Computed values

| Compound | Space group | Method | Result |
|---|---|---|---|
| rock-salt PbS | - | HSE06 with spin-orbit coupling | minimum direct gap minus fundamental gap from HSE06 with spin-orbit coupling 0.00 eV |
| YAl3(BO3)3(OH)3 | R3 | HSE06 with spin-orbit coupling | minimum direct gap minus fundamental gap from HSE06 with spin-orbit coupling 0.09 eV; HSE06 energy gap without minus with spin-orbit interaction 0.00 eV |
| rubidium zirconium arsenide Rb2ZrAs2 | Ibam | HSE06 with spin-orbit coupling | minimum direct gap minus fundamental gap from HSE06 with spin-orbit coupling 0.00 eV; HSE06 energy gap without minus with spin-orbit interaction 0.00 eV |
| AgHg2GaS4 | I-42m | HSE06 with spin-orbit coupling | minimum direct gap minus fundamental gap from HSE06 with spin-orbit coupling 0.00 eV; HSE06 energy gap without minus with spin-orbit interaction 0.01 eV |